Calculated properties

Q: What does r2SCAN+rVV10 give for Pr-doped polar orthorhombic ZrO2 (Pca2₁) with Pr on 12.5% of cation sites and charge-compensating vacancies on 3.12% of O sites (unstressed, one Zr28Pr4O62 special quasi-random structure, single-domain, long axis labelled 1, positive 3 along the polarization relative to the fluorite parent phase) (remark: the polar phase is strongly distorted)?
A: The clamped-ion piezoelectric constant e33 is 0.41 C/m², the internal-strain part of the piezoelectric constant e33 is -0.59 C/m² and the clamped-ion elastic constant C33 is 424 GPa.

Task: estimate the r2SCAN meta-GGA result for one impact of a neutral 5 eV F atom on amorphous SiO2 with 1.4 free OH per nm² (incident along the normal, on a line that passes 0.34 Å from O 0.6 Å below the top and 1.46 Å from Si 1.2 Å below the top, slab at 0 K) (remark: not checked against measurements; one trajectory, not a mean; a learned potential made the glass).
Answer: lasting energy change (of the relaxed slab holding the F and whatever left it, at rest, over the untouched slab and the free projectile) -2.44 eV

Task: estimate the r2SCAN meta-GGA result for the V_Ti–P complex in TiN [#225] (phosphorus with 3 N in its first coordination shell).
Answer: vibrational energy ħω of P in the fixed host (lowest of three modes) 43 meV, vibrational energy ħω of P in the fixed host (middle of three modes) 48 meV and vibrational energy ħω of P in the fixed host (highest of three modes) 48 meV

Task: estimate the RPBE result for HfB2 [P6/mmm] (AlB2-type structure, in shear on (0001) along [2-1-10], other stresses relaxed).
Answer: true shear stress (at 21% shear strain) 38.0 GPa, true shear stress (at 24.5% shear strain) 39.7 GPa, true shear stress (at 28% shear strain) 40.0 GPa, true shear stress (at 31.5% shear strain) 39.1 GPa and true shear stress (at 35% shear strain) 37.5 GPa

Task: estimate the HSE06 ΔSCF result for a Ga atom (bonded to 4 O at 1.79 to 1.94 Å; 2.4 Å from the defect's centre; 1.1 Å into the amorphous In3GaZn2O8 from the interface) at an O vacancy (charge +2; 0.5 Å into the amorphous In3GaZn2O8 from the interface) in a stack of HfO2 on In3GaZn2O8 (both amorphous) (remark: atoms' shifts narrowly missed their lab check; one small model of the interface; includes a wider rearrangement of the stack).
Answer: core-level Ga 2p binding-energy shift (relative to the same atom without the defect) 0.55 eV

Task: estimate the PBEsol ΔSCF on r2SCAN+rVV10 geometries result for an Al atom (bonded to 2 C and Cl, and to As of the surface) of intact adsorbed AlMe2Cl on clean GaAs(110) (adsorption density 0.74 nm⁻²) (remark: its lab check passed, but had no case like this; its calibration, in a metal, may not carry over).
Answer: core-level Al 2p3/2 binding energy (from the vacuum level of the adsorbate-free surface, calibrated to one measured line) 78.02 eV

Task: estimate the PBEsol ΔSCF on r2SCAN geometries result for a complex of indium-site tin and phosphorus-site oxygen (Sn_In–O_P) in zincblende InP (charge 0, atom: O with 3 In at 2.17 Å, part of the defect) (remark: such values missed their lab check; one k-point can split like atoms by about 0.3 eV).
Answer: core-level O 1s binding-energy shift (relative to O on P's site at charge +1) -0.99 eV

Task: estimate the r2SCAN meta-GGA result for TaC [#225] (sheared along [11-2] on (111), cell otherwise free to relax) (remark: past the first instability in r2SCAN).
Answer: shortest Ta-C distance (among the unstrained crystal's neighbours, at the highest stress) 1.99 Å and longest Ta-C distance (among the unstrained crystal's neighbours, at the highest stress) 2.64 Å

Q: What does harmonic transition-state theory on rev-vdW-DF2 give for the reaction Ru(dmbd)(CO)3* → Ru(dmbd)(CO)2* + CO* on Ru(10-15) precovered with 5.9 CO per nm² (1.69 nm² cell, dmbd: 2,3-dimethylbutadiene) (remark: this method missed its lab check on clean surfaces' barriers; no saddle, and the path may rise further; may be too fast, as any rise to the separated fragments isn't counted)?
A: The log10 of the forward rate constant in s⁻¹ (200 °C) is 9.5, the log10 of the forward rate constant in s⁻¹ (300 °C) is 10.0 and the log10 of the forward rate constant in s⁻¹ (400 °C) is 10.4.

Q: What does a collision-limit estimate on PBE0-D3(BJ) give for the gas-phase reaction V(NtBu)(OMe)3 → V(NtBu)(OMe)2 + OMe (remark: not checked against measurements)?
A: The log10 of an upper bound on the high-pressure rate constant in s⁻¹ (200 °C) is -16.4, the log10 of an upper bound on the high-pressure rate constant in s⁻¹ (300 °C) is -10.0 and the log10 of an upper bound on the high-pressure rate constant in s⁻¹ (400 °C) is -5.6.

Task: estimate the r2SCAN meta-GGA result for a Ga atom (bonded to 4 O; 3.75 Å from the defect) at an O vacancy (charge +2; the missing O was bonded to 2 Ga and 1 Zn; nearest metals Ga at 2.3 Å, Zn at 2.4 Å, Ga at 2.6 Å, Ga at 3.5 Å and Ga at 3.6 Å) in a-In–Ga–Zn–O with cation ratio In:Ga:Zn = 1:4:1 (remark: such values missed their lab check; a learned potential made the glass).
Answer: quadrupole coupling C_Q of ⁷¹Ga 11.3 MHz and field-gradient asymmetry η 0.52

Task: estimate the r2SCAN+rVV10 result for In adsorbed on free-standing monolayer 1T-ZrS2 (remark: a shallow level, mostly set by the cell's size; depends on the cell's size; such values missed their lab check).
Answer: transition level above valence band (+1/0) 1.32 eV, transition level below conduction band (+1/0) 0.21 eV and transition level relative to the vacuum level (+1/0) -5.48 eV

Task: estimate the harmonic transition-state theory on rev-vdW-DF2 result for the reaction MoCp(CO)2(NO)* + H* → Mo(CO)2(NO)* + CpH* on Mo(111) (remark: this method missed its lab check on barriers; an adsorbate's ring lies on the surface, and has nearly left its metal; the saddle is only one stage's, and another may be higher; DFT didn't follow the whole path).
Answer: log10 of the forward rate constant in s⁻¹ (200 °C, per site at unit coverages) -2.7, log10 of the forward rate constant in s⁻¹ (300 °C, per site at unit coverages) 0.1 and log10 of the forward rate constant in s⁻¹ (400 °C, per site at unit coverages) 2.0

Task: estimate the r2SCAN meta-GGA result for In substituting for Ti in amorphous TiB2 (site average) (remark: not checked against measurements; a learned potential made the glass; sites were chosen for an easy hop of the host's atom).
Answer: barrier to hop into a neighbouring Ti vacancy 0.88 eV

Task: estimate the rev-vdW-DF2//r2SCAN+rVV10 result for the reaction Ga* + Cl* + H2O(g) → Ga(OH)* + HCl(g) at a top Ga atom (originally bonded to 3 N and 2 Cl) on GaN(0001) with Cl at three quarters of a monolayer relative to the top Ga layer (A = 1.05 nm² per surface cell) (remark: not checked against measurements; the polar slab has an unscreened field).
Answer: reaction energy of the ligand's uptake 0.17 eV

Q: What does HSE06 hybrid DFT give for a complex of titanium-site yttrium and titanium-site aluminum (Y_Ti–Al_Ti) in anatase TiO2 [#141] (energetically preferred configuration in each charge state) (remark: its two charges lie on unlike sites or axes; not checked against measurements)?
A: The transition level above valence band (0/-2) is 1.29 eV, the pressure coefficient of the transition level's height above the valence band (0/-2) is -8 meV/GPa and the pressure coefficient of the transition level's depth below the conduction band (0/-2) is 7 meV/GPa.

Q: What does PBEsol ΔSCF on r2SCAN+rVV10 geometries give for a B atom (bonded to 3 Cl, and to O of the surface) of intact adsorbed BCl3 on hydroxylated monoclinic ZrO2(-111), with 4.5 bridging OH per nm² (coverage 0.75 per nm²) (remark: not checked against measurements; a bond of the surface opens)?
A: The core-level B 1s binding-energy shift (relative to B bonded to 3 Cl in gaseous BCl3) is -2.00 eV.

Task: estimate the r2SCAN-D4//ωB97X-D3(BJ) result for the gas-phase dissociation Mg(OH)(acac) → Mg(acac) + OH (acac: acetylacetonato) (remark: not checked against measurements).
Answer: bond dissociation energy at 0 K 4.71 eV

Q: What does LAK with a full core hole on r2SCAN geometries give for an O atom (neighbours In at 2.02 Å (which has 4 O), In at 2.07 Å (5 O), In at 2.19 Å (5 O); 2.58 Å from the defect) at an O vacancy (charge +2; the missing O was bonded to 4 In; nearest metals In at 2.3 Å, In at 2.5 Å, In at 2.6 Å, In at 2.9 Å and In at 3.2 Å) in amorphous In-Ga-Zn oxide (In:Ga:Zn = 3:2:1) (1 eV broadening, energy scale calibrated to ZnO's measured peak) (remark: not checked against measurements; a learned potential made the glass)?
A: The peak cross-section of the O K-edge absorption (1st of 4 peaks) is 1.12 Mb, the peak cross-section of the O K-edge absorption (2nd of 4 peaks) is 0.69 Mb, the peak cross-section of the O K-edge absorption (3rd of 4 peaks) is 0.51 Mb and the peak cross-section of the O K-edge absorption (4th of 4 peaks) is 0.54 Mb.

Q: What does HSE06 on r2SCAN geometries give for an H atom (neighbours Ga at 1.61 Å (which has 3 O), In at 1.97 Å (5 O); nearest O at 2.54 and 2.55 Å) at an O vacancy holding one H (charge +1; as H on metal; the missing O was bonded to 1 In and 2 Ga; nearest metals Ga at 1.7 Å, In at 2.1 Å, Ga at 2.3 Å, Ga at 3.2 Å and Ga at 3.4 Å) in amorphous In-Ga oxide (In:Ga = 1:5) (remark: such values missed their lab check, which had only other elements; a learned potential made the glass)?
A: The quadrupole coupling C_Q of ²H is 0.084 MHz and the field-gradient asymmetry η is 0.12.

Task: estimate the r2SCAN meta-GGA result for a single interstitial Y atom in a-Ru46W28N26 (relaxed from the largest voids, site-averaged) (remark: a learned potential made the glass).
Answer: Bader charge of Y (at the easiest hop's saddle) 1.82 e, Bader volume of Y (at the easiest hop's saddle) 13.0 Å³, magnetic moment of Y (at the easiest hop's saddle) 0 μB and distance from Y to its nearest atom (at the easiest hop's saddle) 2.27 Å

Q: What does r2SCAN+rVV10//rev-vdW-DF2 give for AlCl3/Rh(100) (remark: the same calculation in rev-vdW-DF2 missed its lab check)?
A: The adsorption energy (negative if bound) is -2.83 eV and the formation energy (against Al(s), HCl(g) and H2(g)) is -5.95 eV.

Task: estimate the ωB97M(2) with measured sublimation enthalpies and rev-vdW-DF2's formation energy of the solid result for the reaction 5 TiCl4(g) + 3 SiCl4(g) + 16 H2(g) → Ti5Si3(s) + 32 HCl(g) (remark: the same calculation in ωB97M-V missed its lab check).
Answer: reaction enthalpy at 298 K 23.13 eV

Q: What does PBEsol ΔSCF on HSE06 geometries give for a Si atom (bonded to 3 C at 1.94 to 1.96 Å; 0.0 Å from the defect's centre; 0.2 Å into the 4H-SiC from the interface) at a Si dangling bond (backed by three C) (charge -1; 0.2 Å into the 4H-SiC from the interface) in a stack of SiO2 on 4H-SiC(1-100) (remark: atoms' shifts narrowly missed their lab check; one small model of the interface; the frozen core made Si's shifts 12% too large in test molecules)?
A: The core-level Si 2p binding-energy shift (relative to the same atom without the defect) is -1.83 eV, the initial-state part of the Si 2p shift (relative to the same atom without the defect) is -1.43 eV and the final-state (screening) part of the Si 2p shift (relative to the same atom without the defect) is -0.40 eV.